Simulation summary

cadmium selenide (space group Fm-3m), antimony atom occupying a selenium lattice site (Sb_Se), 1 of 27 replaced by GGA-PBEsol (remark: doubtful) -> substitution energy E_sub 1.7 eV
In4NPAs2 (space group Pmm2), tin atom occupying an indium lattice site (Sn_In) (next to 1 N), 1 of 16 replaced by GGA-PBEsol -> substitution energy E_sub 0.3 eV
In2CuAu3Sn3 (space group P3m1), zinc atom occupying an indium lattice site (Zn_In) (4-fold site), 1 of 8 replaced by r²SCAN (remark: doubtful) -> substitution energy E_sub 0.2 eV
indium vanadate-I, niobium atom occupying an indium lattice site (Nb_In) (site 2 of 2), 1 of 4 replaced by r²SCAN+D3(BJ)-ATM -> substitution energy E_sub -2.0 eV
BaCaZn2Ga2 (space group P-3m1), Al substituting for Ga, 1 in 8 by vdW-DF-cx (remark: doubtful: it includes the strain energy of another functional's geometry) -> substitution energy E_sub 0.5 eV
Bi2Fe4O9 (space group Pbam), arsenic atom occupying a bismuth lattice site (As_Bi), 1 of 4 replaced by r²SCAN (remark: not the ground state) -> substitution energy E_sub 0.1 eV
Hf4CuSi (space group P4/mcc), niobium atom occupying a hafnium lattice site (Nb_Hf), 1 of 16 replaced by r²SCAN+D3(BJ) -> substitution energy E_sub 0.1 eV
SrCa8Sb6 (space group R-3), Sn substituting for Sb, 1 in 12 by r²SCAN (remark: doubtful: it relaxed to a cell whose proportions differ from the given one's by over 8%) -> substitution energy E_sub 2.1 eV
Ga4Al2BP7 (space group R3m), tin atom occupying a gallium lattice site (Sn_Ga) (site 4 of 4), 1 of 16 replaced by PET-OMat-S (machine-learned potential) -> substitution energy E_sub 1.1 eV
Z phase (NbCrN), aluminum atom occupying a chromium lattice site (Al_Cr), 1 of 8 replaced by GGA-PBEsol -> substitution energy E_sub 0.5 eV
SrLa2SnO6 (space group R-3), potassium atom occupying a strontium lattice site (K_Sr), 1 of 4 replaced by MS0 (remark: doubtful: it includes the strain energy of another functional's geometry) -> substitution energy E_sub 4.8 eV
CoNi2Zn (space group I4/mmm), platinum atom occupying a cobalt lattice site (Pt_Co), 1 of 8 replaced by N12 (remark: doubtful: it includes the strain energy of another functional's geometry) -> substitution energy E_sub -0.6 eV
Ba2Ag4InSn3 (space group C222), aluminum atom occupying a tin lattice site (Al_Sn) (5-fold site), 1 of 9 replaced by GGA-PBEsol -> substitution energy E_sub 0.5 eV
GaB2P3 (space group Cm), sulfur atom occupying a phosphorus lattice site (S_P) (site 2 of 6), 1 of 12 replaced by AM05 (remark: doubtful: it includes the strain energy of another functional's geometry) -> substitution energy E_sub 1.3 eV
alpha-gallium oxide (space group R-3c), niobium atom occupying a gallium lattice site (Nb_Ga), 1 of 16 replaced by HSE06 (remark: doubtful: it includes the strain energy of another functional's geometry) -> substitution energy E_sub 0.5 eV
tetragonal SrHfO3 (space group I4/mcm), Mo substituting for Sr, 1 in 8 by GGA-PBEsol (remark: doubtful: the cell's symmetry or starting geometry may have kept it from a lower structure) -> substitution energy E_sub 8.2 eV
Bi3TaO7 (space group C2221), Mo substituting for Ta, 1 in 4 by r²SCAN -> substitution energy E_sub 3.9 eV
RuPt (space group C2/m), palladium atom occupying a platinum lattice site (Pd_Pt), 1 of 18 replaced by GGA-PBEsol -> substitution energy E_sub 0.1 eV
manganese hexafluorotitanate (space group Fm-3m), oxygen atom occupying a fluorine lattice site (O_F), 1 of 24 replaced by GGA-PBEsol -> substitution energy E_sub 1.5 eV
β-MoSi2 (space group P6222), Mn substituting for Si, 1 in 18 by GGA-PBEsol -> substitution energy E_sub 1.3 eV
LiSn2BiSe4 (space group P2/m), hafnium atom occupying a bismuth lattice site (Hf_Bi), 1 of 4 replaced by PET-OMAD-S (machine-learned potential) -> substitution energy E_sub -2.1 eV
hafnium pentatelluride (space group Cmcm), scandium atom occupying a hafnium lattice site (Sc_Hf), 1 of 6 replaced by LDA (remark: doubtful: it includes the strain energy of another functional's geometry) -> substitution energy E_sub -0.3 eV
Pt7In (space group Fm-3m), Ag substituting for In, 1 in 4 by optPBE-vdW (remark: doubtful) -> substitution energy E_sub 1.1 eV
AuSe6Br2 (space group P-1), iodine atom occupying a bromine lattice site (I_Br), 1 of 6 replaced by r²SCAN+D3(BJ) -> substitution energy E_sub 0.2 eV